BiI3 (bismuth iodide) in C2/m by r2SCAN+D4 → formation energy -0.49 eV per atom; vs experiment: BiI3 (AsI3 type, R-3): formation enthalpy = -36 kcal/mol (298 K)
Na2O6TeTh in R-3 by r2SCAN → formation energy -2.31 eV per atom
Pd2Te in P4/nmm by r2SCAN → formation energy -0.28 eV per atom
BrPSi in Pmn2_1 by r2SCAN+D4 → formation energy -0.44 eV per atom
BaN2Ta in P4/nmm by r2SCAN → formation energy -1.18 eV per atom
B4OsRe in Pmma by r2SCAN → formation energy -0.38 eV per atom
Ba3Bi4NaO12 in Im-3m by r2SCAN → formation energy -1.79 eV per atom
GaPO4 (gallium orthophosphate) in I-4 by HSE06 → formation energy -2.25 eV per atom; vs experiment: GaPO4 (trigonal, P3121): formation enthalpy = -1413 kJ/mol
CInZr3 in Pm-3m by PBEsol → formation energy -0.61 eV per atom
CPbSc3 in Pm-3m by r2SCAN → formation energy -0.80 eV per atom
O6Pr2RhSc in P2_1/c by PBEsol → formation energy -2.83 eV per atom
BaInSn2 in P4/mmm by r2SCAN → formation energy -0.36 eV per atom